First-principles data

We ran r²SCAN on FeTeSe (#31) and found that its shear modulus μ is 33 GPa and its Young's modulus E is 83 GPa.
When PdGeTeO6 (P312) is calculated with r²SCAN, the shear modulus μ is 73 GPa and the Young's modulus E is 190 GPa.
We ran r²SCAN on Hf3FeCo2N (#227) and found that its shear modulus μ is 113 GPa and its Young's modulus E is 282 GPa.
We ran r²SCAN on Co3Rh5 (#187) and found that its shear modulus μ is 119 GPa and its Young's modulus E is 307 GPa.